DFT results

| crystal | space group | case | method | modulus of rigidity (Hill average) [GPa] | modulus of elasticity (Hill average) [GPa] | second-order elastic constant C11 [GPa] | second-order elastic constant C12 [GPa] | second-order elastic constant C13 [GPa] | second-order elastic constant C33 [GPa] |
|---|---|---|---|---|---|---|---|---|---|
| Fr2ZnCdAs2 | No. 187 | (2+2) SL | PET-MAD-S 1.6 (machine-learned potential) | 16.11 | 41.07 | 69.79 | 26.57 | 10.87 | 46.87 |